Computed values

According to HSE06 on r2SCAN geometries, a Ga atom (bonded to 5 O; 3.92 Å from the defect) at an O vacancy holding one H (charge -1; as H on metal; the missing O was bonded to 1 In and 2 Ga; nearest metals Ga at 1.4 Å, Ga at 1.6 Å, In at 2.4 Å, Ga at 2.8 Å and Ga at 3.4 Å) in amorphous In-Ga oxide (In:Ga = 1:5) (remark: such values missed their lab check; a learned potential made the glass; metals trap two of the electrons, and in HSE06 such forms are almost never as stable as charge +1; the sign means little, as η is near 1) has a C_Q(⁷¹Ga) of -10.9 MHz.

At the LAK on r2SCAN geometries level, a Ga atom (bonded to 4 O; 3.43 Å from the defect) (the lower in coupling of 2 such) at an O vacancy with one H 2.4 Å away (charge -1; as H on metal; the missing O was bonded to 4 Ga; the metals nearest to the vacant site are Ga at 1.2 Å, Ga at 1.5 Å, Ga at 3.2 Å, Ga at 3.4 Å and Ga at 3.4 Å) in amorphous-phase Ga2O3 (remark: such values missed their lab check; a learned potential made the glass; metals trap two of the electrons) shows a C_Q(⁷¹Ga) of -25.6 MHz.

At the r²SCAN level, a Ga atom (bonded to 4 O; 2.31 Å from the defect) at an O vacancy with one H 5.5 Å away (charge +1; as H on metal; the missing O was bonded to 1 In and 2 Ga; the metals nearest to the vacant site are Ga at 1.8 Å, Ga at 2.1 Å, In at 2.3 Å, Ga at 2.8 Å and Ga at 3.3 Å) in amorphous In-Ga-Zn-O (In:Ga:Zn = 2:3:1) (remark: such values missed their lab check; a learned potential made the glass) shows a C_Q(⁷¹Ga) of 13.7 MHz and an EFG asymmetry parameter η of 0.58.

According to LAK on r2SCAN geometries, a Ga atom (bonded to 4 O; 2.95 Å from the defect) at an O vacancy holding two H (charge +2; as one H on metal and a hydroxyl; the missing O was bonded to 3 Ga; nearest metals Ga at 2.0 Å, Ga at 2.1 Å, Ga at 2.3 Å, Ga at 2.8 Å and Ga at 3.1 Å) in amorphous In-Ga-O with In:Ga = 1:2 (remark: such values missed their lab check; a learned potential made the glass; the sign means little, as η is near 1) has a C_Q(⁷¹Ga) of 18.3 MHz.

At the LAK on r2SCAN geometries level, a Ga atom (bonded to 4 O at 1.81 to 1.87 Å) (the highest in coupling of 3 such) in amorphous Ga-Zn-O with Ga:Zn = 2:1 (defect-free, melt-quenched sample 3) (remark: such values missed their lab check; a learned potential made the glass) shows a C_Q(⁷¹Ga) of 21.0 MHz.

At the r²SCAN level, a Ga atom (neighbours O at 1.81, 1.84, 1.88 and 1.98 Å; nearest metal Zn at 2.82 Å; 2.61 Å from the defect) at interstitial H (charge +1; as a hydroxyl; nearest metals Ga at 2.5 Å, Ga at 2.6 Å, Ga at 2.6 Å, Ga at 3.1 Å and Ga at 3.2 Å) in amorphous In-Ga-Zn-O (In:Ga:Zn = 1:4:1) (remark: such values missed their lab check; a learned potential made the glass; the sign means little, as η is near 1) shows a C_Q(⁷¹Ga) of -25.4 MHz and an EFG asymmetry parameter η of 0.94.

At the LAK on r2SCAN geometries level, a Ga atom (bonded to 4 O; 3.00 Å from the defect) at an O vacancy (charge +2; the missing O was bonded to 3 Ga; nearest metals Ga at 1.9 Å, Ga at 2.2 Å, Ga at 2.3 Å, Ga at 3.0 Å and Ga at 3.5 Å) in amorphous Ga-Zn-O with Ga:Zn = 5:1 (remark: such values missed their lab check; a learned potential made the glass) shows a C_Q(⁷¹Ga) of -17.6 MHz.